Simulation summary

Experimentally, Ge (Fd-3m) has a defect level above the valence band of 0.25 eV (for Co, acceptor, first level) and a defect level below the conduction band of 0.3 eV (for Co, acceptor). At the r2SCAN with HSE06 band edges level, Co on Ge's site in diamond-cubic Ge [Fd-3m] (remark: further charges may be stable) shows a transition level above valence band (0/-1) of 0.16 eV and a transition level below conduction band (0/-1) of 0.60 eV.